Simulation summary

Compound  Space group  System  Functional  Remark  Result
ZnNiRh4  C2/m  (010) face, 15.7 Å film  DFT (PBEsol)  -  near-Fermi-level density of states (DOS, window half-width ≈ 0.2 eV) 1.584 states/eV per atom
MnAsSe4  C2/m  -  rVV10  -  mean interlayer spacing ⟨d⟩ 5.809 Å
Ag4LaBa3  P4/mmm  neutral lanthanum self-interstitial (La_i), 32-atom cell, from the pure elements  PET-OMAD-S (machine-learned potential)  -  formation energy 1.67 eV
Sc4SbS2  P21/m  -  DFT (r2SCAN)  -  near-Fermi-level density of states (DOS, window half-width ≈ 0.4 eV) 0.547 states/eV per atom
VTeI  P2_1/m  2D sheet, 1 layer  DFT (LDA)  -  magnetic moment 0.67 μ_B/atom
C15 TiCo2  Fd-3m  -  DFT (PBEsol)  -  near-Fermi-level density of states (DOS, window half-width ≈ 0.4 eV) 1.390 states/eV per atom
ordered Sn0.5Ge0.5Se2  -  antimony-on-tin substitution (Sb_Sn) in a sheet, 25% Sb  PBEsol+SOC  -  near-Fermi-level density of states (DOS, window half-width ≈ 0.4 eV) 0.228 states/eV per atom
Pd4Hf3Ge2Si2  C2/m  neutral oxygen interstitial (O_i), 33-atom cell, from the pure elements  MACE-MPA-0 (machine-learned potential)  -  formation energy -2.72 eV
Ta2RuCo5  Cmmm  Ag substituting for Ru, 1 in 4  PET-OMat-S (machine-learned potential)  -  substitution energy 1.17 eV
Al3PdTa2  P6_3/mmc  -  r2SCAN+SOC  -  near-Fermi-level density of states (DOS, window half-width ≈ 0.4 eV) 0.371 states/eV per atom
AlGaCu2S4  I-42m  chlorine-on-sulfur substitution (Cl_S), 1 in 16  hybrid DFT (HSE06)  -  calculated electronic gap between occupied and empty levels 0.000 eV
Ga2MnV3C2  P3m1  -  BEEF-vdW  doubtful: it includes the strain energy of another functional's geometry  formation enthalpy -0.41 eV atom⁻¹
Ni2TiHfSi2  R3m  (11-20) face, 6.0 Å film  hybrid DFT (HSE06)  doubtful: the run may have ended in a false, metastable or unconverged electronic or spin state  work function φ 4.09 eV
Al2Ta3ZrC2  P3m1  (11-20) face, 6.2 Å film  DFT (r2SCAN)  -  surface energy 2.66 J m⁻²
Ge3SSeTe  Cm  (010) face, 7.9 Å film  DFT (PBEsol)  -  mean nearest-neighbour distance 2.543 Å; vertical distance between the film's topmost and bottommost nuclei 6.367 Å; smallest interatomic separation 2.410 Å
Cu2MgSiS2Se2  Fmm2  (110) face, 8.3 Å film  DFT (PBEsol)  -  E_vac − E_CBM 4.54 eV
Y2MgS3  I4/mmm  -  MACE-MPA-0 (machine-learned potential)  -  lowest zone-center optical phonon frequency (negative if imaginary) 83.31 cm-1
thortveitite (Sc2Si2O7)  C2/m  -  DFT (PBEsol)  -  calculated max. energy gap near EF 4.392 eV; calculated electronic gap between occupied and empty levels 4.392 eV
RhMoTi3  Cmcm  (001) face, 6.6 Å film  hybrid DFT (HSE06)  doubtful: it includes the strain energy of another functional's geometry  surface energy 2.34 J m⁻²
ZnAu4LaMg2  R-3m  (11-20) face, 11.3 Å film  DFT (r2SCAN)  -  mean nearest-neighbour distance 2.760 Å; vertical distance between the film's topmost and bottommost nuclei 9.207 Å; smallest interatomic separation 2.647 Å
Al6N3P2As  Pm  tin-on-arsenic substitution (Sn_As), 1 in 4  DFT (r2SCAN)  -  lattice constant a 6.224 Å; lattice constant b 3.390 Å; unit-cell parameter c 8.537 Å; average of the 4 shortest interatomic distances from the doping site 2.572 Å; relative change in volume per atom 0.375 %
Cs2Rb2Na8AsP3  Fmm2  -  rMS-RPBEl  -  calculated energy band gap 0.68 eV
Cu2Al2STe3  C2  Cl substituting for Te (site 1 of 2), 1 in 12  hybrid DFT (HSE06)  -  calculated max. energy gap near EF 1.873 eV; calculated electronic gap between occupied and empty levels 0.000 eV
U2Sb2BiAs  P-4m2  -  DFT (PBEsol)  -  mass per unit volume 11.09 g/cm^3; mean nearest-neighbour distance 3.026 Å; average distance d_avg from Bi to the 12 nearest atoms 3.278 Å; average distance d_avg from As to the 12 nearest atoms 3.278 Å
PbN2S2  P2_12_12_1  neutral sulfur on the lead site (S_Pb), 40-atom cell  r2SCAN+rVV10  -  average outward displacement of the defect's nearest neighbors -0.046 Å; largest displacement magnitude among host-lattice atoms 0.583 Å
LaZrTe3  C2/m  (110) surface, 7.8 Å film  HSE12s  -  E_vac − E_CBM 4.38 eV
Tl4ZrSe4  C2/m  sheet, 2 layers  r2SCAN+rVV10  -  ionization energy 4.64 eV
Sc4AsBi3  Cmmm  -  v2-sregTM  -  near-Fermi-level density of states (DOS, window half-width ≈ 0.4 eV) 0.235 states/eV per atom
PdPtMgGe  F-43m  neutral missing germanium atom (v_Ge), 32-atom cell, from the pure elements  PET-MAD-S 1.6 (machine-learned potential)  -  formation energy 0.66 eV
Al3Pd2PtZr3  P-62m  (10-10) face, 17.9 Å film  WC  -  work function φ 3.24 eV
Ga2Ni2LaMg  P-3m1  neutral missing magnesium atom (v_Mg), 24-atom cell, from the pure elements  DFT (r2SCAN)  -  formation energy 1.95 eV
IrMnBaAs2  I-4m2  (100) face, 7.9 Å film  DFT (PBEsol)  not the ground state  work function φ 3.52 eV